According to PBEsol, the neutral phosphorus vacancy (site 5 of 6) in AlInP2 [Pmm2] (24-atom host supercell, chemical potentials taken from the elemental phases) has an E_f of 3.00 eV.